formula	space group	case	method	remark	result
monoclinic hafnium oxide	-	copper-indium pair (Cuᵢ–In_{Hf}), charge 0, atom: In with 7 O at 2.13 to 2.47 Å and 1 Cu at 2.46 Å, part of the defect	PBEsol ΔSCF on r²SCAN geometries	such values missed their lab check, which had only other elements	ΔEB(In 3d) relative to In_Hf (q = -1) 0.30 eV
cubic Y2O3	Ia-3	Al on Y's site next to Si on Y's site, charge -1, on the Y site with 6 O at 2.28 Å and the Y site with 6 O at 2.25 to 2.33 Å	r²SCAN	such values missed their lab check	initial-state shift in O 1s core-electron binding energy (ΔCEBE) from its perfect-crystal value, for a single atom 1.6 Å from the defect center -0.02 eV; initial-state shift in O 1s core-electron binding energy (ΔCEBE) from its perfect-crystal value, for a single atom 1.8 Å from the defect center -0.95 eV; initial-state shift in O 1s core-electron binding energy (ΔCEBE) from its perfect-crystal value, for a single atom 2.5 Å from the defect center 0.05 eV; initial-state shift in O 1s core-electron binding energy (ΔCEBE) from its perfect-crystal value, for a single atom 2.8 Å from the defect center -0.02 eV; initial-state shift in O 1s core-electron binding energy (ΔCEBE) from its perfect-crystal value, for a single atom 2.9 Å from the defect center 0.28 eV; initial-state shift in O 1s core-electron binding energy (ΔCEBE) from its perfect-crystal value, for a single atom 3.4 Å from the defect center -1.05 eV